First-principles data

Formula; Symmetry; System; Method; Remark; Result
As2Se3 in the amorphous state; -; reaction Se-Se + HCl → Se-Cl + H-Se of one molecule with one Se-Se bond, bond length 2.35 Å at one typical site, Se under attack bonded to 1 Se and 1 As, leaving Se to 1 Se and 1 As, inclined 103° to the bond; r²SCAN on r²SCAN+rVV10 geometries; "barely checked against measurements; a learned potential made the glass; other bonds change too; probably about 0.2 eV too low, to judge by coupled cluster on molecules"; "energy of the transition state with respect to the separated reactants (free molecule and glass) 1.69 eV; barrier height from the molecule's lowest-energy configuration adjacent to the bond 1.57 eV"
chlorinated α-Al2O3(0001) with 5.1 terminal Cl/nm² and 5.1 bridging OH/nm²; -; reaction O-H* + SiH2(NEt2)2 → O-SiH2(NEt2)* + HNEt2 (first ligand exchange), cell cross-section 1.37 nm² parallel to the surface; r²SCAN+rVV10; -; "ΔZPE(Ea) from an intermediate state -0.05 eV; ZPE contribution to the saddle-point energy relative to the separated reactants -0.10 eV; zero-point vibrational energy (ZPVE) correction to the adsorption energy of the reactant before it reacts 0.00 eV; zero-point correction to ΔE_rxn, from the separated reactants to the separated products 0.01 eV"
Al–N bond cleavage in AlF2(H2O)-NHAl(OH)2(H2O) (a cluster model of AlN) by HF in aqueous solution; -; 3 additional explicit water molecules, 1 M etchant, pathway in which the metal first binds the incoming group; ωB97M-V/C-PCM//B3LYP-D4; "this method missed its lab check; the metal has fewer neighbors than in many solids, so may react far more easily than its film; the metal may hold too few waters; ωB97M-V's barriers on metals are below measured ones; forms with a further bridge, which can be much lower, were left out"; "Gibbs free energy of activation ΔG‡ at 25 °C for the greatest climb from the reactants or any previously reached minimum 39.4 kJ mol⁻¹; log10 of the Eyring rate constant per bond (s⁻¹) at 25 °C and 1 M etchant 5.9"
cluster of 5 Nb atoms on Ti(0001); -; lowest total energy among the structures sampled, no cluster-surface reaction; PBEsol; "the same calculation in r2SCAN+rVV10 missed its lab check; the program warned about an electronic state; the slab's magnetism may be an artefact"; "Eb = [n E_adatom/slab − E_cluster/slab − (n − 1) E_slab]/n 0.91 eV; E_detach (one atom to an isolated adatom) 1.09 eV; formation energy per atom relative to the bulk metal 0.68 eV; Eb = (E_slab + n E_atom − E_cluster/slab)/n 7.03 eV; ΔE of fission into supported clusters of size 3 and 2 1.03 eV"
(111) surface of platinum with 25% of its fcc hollows occupied by oxygen in a 2×2 superstructure; -; "C atom (in C9H9O3Ru; bonded to O and Ru, and to Pt of the surface; C-O 1.17 Å, C-Ru 2.00 Å, C-surface Pt 2.04 Å) of the adsorbed product of the step Ru(dmbd)(CO)3 → C9H9O3Ru* + H* (Ru(dmbd)(CO)3 dissociates at a C-H bond of one of the diene's methyls; dmbd = 2,3-dimethylbutadiene), adsorbate coverage of 0.94 per nm²"; RPBE ΔSCF on r²SCAN+rVV10 geometries; "its lab check passed, but had no case like this; the program warned about the relaxation's electronic state; the product may have lower forms"; C 1s BE (vs. EF, one-point calibration to experiment) 286.02 eV
zinc-blende indium monophosphide; F-43m, No. 216; point defect S_i, ground-state configuration along the migration path; PBEsol; the same calculation in r2SCAN missed its lab check; "lowest principal elastic dipole moment at charge 0 (positive sign: defect expands the lattice) 4.6 eV; P2 (q = 0), elastic dipole tensor eigenvalue with P1 ≤ P2 ≤ P3 (positive for expansion) 4.8 eV; elastic dipole tensor, max. principal value (q = 0, > 0 for expansion) 16.5 eV"
the aqueous cleavage of the Cd-S bond of Cd(OH)(H2O)2-SH (a cluster model of CdS) by HCl; -; 3 further explicit waters, etchant at 1 mol/L, its parts already together, a path on which the metal first binds the new group; ωB97M-V/SMD//B3LYP-D4; "this method missed its lab check; the metal has fewer neighbors than in many solids, so may react far more easily than its film; the metal may hold too few waters; ωB97M-V's barriers on metals are below measured ones"; "in vacuo electronic energy contribution to the free energy of activation at 25 °C 125.2 kJ mol⁻¹; implicit solvation contribution to the free energy barrier at 25 °C -64.3 kJ mol⁻¹; ZPE part of the Gibbs barrier (25 °C) -3.7 kJ mol⁻¹; thermal contribution to the activation enthalpy (excluding zero-point energy) at 25 °C -0.7 kJ mol⁻¹; −TΔS contribution to ΔG‡ at 25 °C 1.7 kJ mol⁻¹"
h-BN; P63/mmc; Mg on B's site next to N on B's site, at the measured lattice, charge 0, spin 1/2, about C1 symmetry, nucleus: N with 1 N at 1.41 Å and 2 B at 1.46 to 1.54 Å, 1.41 Å from the atom with the most spin; r²SCAN on HSE06 geometries; -; "¹⁴N nuclear quadrupole coupling constant 5.57 MHz; N↑ − N↓ in the atom's Voronoi cell 0.065 electrons"
beta-gallia; -; Zn_Ga–Mg_Ga, charge -1, spin 1/2, on the Ga site with 4 O at a mean 1.84 Å and the Ga site with 6 O at a mean 2.00 Å, about C1 symmetry, nucleus: O with 3 Ga at 1.86 to 1.99 Å, 2.53 Å from the atom with the most spin; HSE06; -; "¹⁷O isotropic hyperfine coupling constant -30.2 MHz; ¹⁷O anisotropic hfi parameter (A∥ − a)/2 -21.5 MHz; ¹⁷O CQ 3.58 MHz; η 0.03; N↑ − N↓ in the atom's Voronoi cell 0.122 electrons; PAW-sphere s spin population of the atom 0.005 electrons"
In-Ga-Zn oxide (amorphous, 2:3:1 metal atomic ratio); -; O atom (neighbours Ga at 1.84 Å (which has 5 O), Ga at 1.87 Å (4 O)), pristine structure from quench run 5; r²SCAN ΔSCF; "not checked against measurements; a learned potential made the glass"; oxygen 1s core-level binding energy minus its mean value in the film without defects -0.29 eV
an O vacancy with added N near the interface of La-doped HfO2/SiO2 on Si(001); -; 0.2 Å into the amorphous HfO2 from interface 2, the first interface of SiO2 with HfO2; r2SCAN; "one site in one model; shallow levels aren't counted"; charge state of lowest formation energy over the whole Si band gap -1 e
Ga(OH)2(H2O)–AsH2 + H2O (aqueous Ga–As cleavage, GaAs cluster model); -; microsolvated by 3 additional waters, hydrolysis in pure water; DLPNO-CCSD(T)/CBS//B3LYP-D4 plus ωB97M-V/SMD solvation; "this method missed its lab check; the metal has fewer neighbors than in many solids, so may react far more easily than its film; the metal may hold too few waters; ωB97M-V's barriers on metals are below measured ones"; base-10 logarithm of the per-bond Eyring rate (s⁻¹) in neat water at 25 °C -2.4